DFT results

| Formula | Space group | Case | Theory | Result |
|---|---|---|---|---|
| ordered In₀.₆Al₀.₄Sb | R3m | - | M08-SO | calculated smallest direct gap 2.064 eV; median energy of the optical transitions 5.041 eV |
| Pd₄Ni₄Pt | I4/mmm | - | HSE | density of states within about 0.2 eV of the Fermi level 0.392 states/eV per atom; spin polarisation near the Fermi level -46.89 %; largest spin moment on one atom 1.199 μB |
| Ru₂PtMn | Pmmm | - | GGA-PBEsol | calculated band gap 0.00 eV |
| Ag₇Zn₃ | C2/m | biaxially strained by -3% in the (001) plane | r2SCAN+D4 | volume 15.8 Å³/atom |